orthorhombic Al1 Au1 (space group Pnma, #62) / r2SCAN / width of the energy range where the principal components of Re ε differ in sign 0.00 eV / average imaginary part of the interband relative permittivity (800–2500 nm) 21
rhombohedral Bi1 I1 Ra1 Sr1 (space group R3m, #160) / r²SCAN+rVV10 / conduction-band effective mass 0.41 m₀
tetragonal Co1 Cr1 S2 (space group P4̄m2, #115) / r²SCAN+rVV10 / max. atomic-sphere spin moment ms 2.61 μ_B
tetragonal Al1 Ni9 Sc2 (space group P4/mmm, #123) / r2SCAN / mean Sc Bader volume 9.2 Å³ / mean Ni Bader volume 13.3 Å³ / mean Al Bader volume 5.2 Å³
monoclinic Bi2 Pd8 Zn1 (space group C2/m, #12) / r2SCAN / absolute value of the nuclear quadrupole coupling constant of bismuth 169 MHz / highest pure quadrupole resonance frequency of bismuth 28.1 MHz
K4MgW3O12 (space group P-1) / r2SCAN / calculated Eg (direct) 5.41 eV / calculated band gap in the presence of spin-orbit coupling 5.38 eV
tetragonal Fe1 Mo1 Nb6 (space group I4/mmm, #139) / r2SCAN / ħω_p 5.61 eV / RMS Fermi velocity 5.23 ×10⁵ m/s / ρ0λ product 8.84 ×10⁻¹⁶ Ω m² / minimum plasma frequency 4.37 eV / maximum Drude plasma frequency 6.14 eV / product of bulk resistivity and mean free path (ρ0λ) along the optimal axis 7.39 ×10⁻¹⁶ Ω m²
triclinic CuU₂Si₂O₁₀(OH)₂·6H₂O (space group P1̄, #2) / HSE06 / calculated band gap 4.14 eV
cubic Rh1 Zn7 (space group Fm3̄m, #225) / r2SCAN / free-carrier plasma energy without interband screening 6.62 eV / first (lowest) plasmon energy 13.44 eV / −ε1/ε2 at 633 nm 0.19 / αs (opaque sample) 33 % / visible transmittance T_vis at a film thickness of 10 nm 19 % / average imaginary part of the interband relative permittivity (800–2500 nm) 29
monoclinic Cs3 Ir1 K2 O6 (space group C2/m, #12) / r2SCAN / DOS at the Fermi level 0.50 per eV per atom
orthorhombic Ag2 Ca1 Zn1 (space group Cmcm, #63) / r2SCAN / ε2 at 0.5 eV excluding the intraband (Drude) term 144 / ε2 at 0.75 eV excluding the intraband (Drude) term 53 / ε2 at 1 eV excluding the intraband (Drude) term 26 / ε2 at 1.25 eV excluding the intraband (Drude) term 21 / ε2 at 1.5 eV excluding the intraband (Drude) term 18 / ε2 at 2 eV excluding the intraband (Drude) term 8.6
NdO(NO3) (space group Pcca) / r²SCAN+rVV10 / enthalpy of formation -1.85 eV per atom
hexagonal ordered Hf₀.₅Ti₀.₅As (space group P6̄m2, #187) / r2SCAN / absorption cross section per unit volume of a small sphere in water from 400 to 700 nm 16 μm²/μm³ / absorption cross section per unit volume of a small sphere in water from 700 to 1350 nm 5.6 μm²/μm³
monoclinic FeC₆N₆H₄ (space group P2₁/c, #14) / r²SCAN+rVV10 / calculated Eg (direct) 4.85 eV
VW2Al (space group Ama2) / r2SCAN / dNN(V–W) 2.44 Å / nearest-neighbour W–W distance 2.49 Å / dNN(V–Al) 2.69 Å
trigonal Ca7 Sr2 (space group P3̄1m, #162) / r2SCAN / bulk elastic modulus 16 GPa
triclinic O10 Sn4 Ti1 (space group P1̄, #2) / r²SCAN + SOC / Eg (r2SCAN+SOC) 2.61 eV
monoclinic Ba6 Br3 H1 Si2 (space group C2/m, #12) / r2SCAN / r2SCAN gap without SOC 0.20 eV
monoclinic Hf1 Se6 Tl2 U2 (space group C2/m, #12) / r²SCAN+rVV10 / enthalpy of formation -1.26 eV per atom
orthorhombic Au1 La2 Mg4 Pd1 (space group Amm2, #38) / r2SCAN / Re εr at 633 nm wavelength -9.3 / imaginary permittivity ε″ at 633 nm 22
tetragonal Li14 Mg1 Si4 (space group I4̄2d, #122) / HSE06 / calculated band gap 0.39 eV
rhombohedral yttrium monobromide (space group R3̄m, #166) / r²SCAN+rVV10 / enthalpy of formation -1.47 eV per atom
tetragonal barium tellurate (space group I4₁/a, #88) / r2SCAN / shear modulus G 26.2 GPa / Young's modulus 69.0 GPa / Poisson's coefficient ν 0.32 / ρ 5.34 g/cm3 / bulk modulus B 61.8 GPa / elastic anisotropy (universal index) 0.78
hexagonal B3 Br1 La2 (space group P6̄m2, #187) / r2SCAN / average imaginary part of the interband relative permittivity (800–2500 nm) 17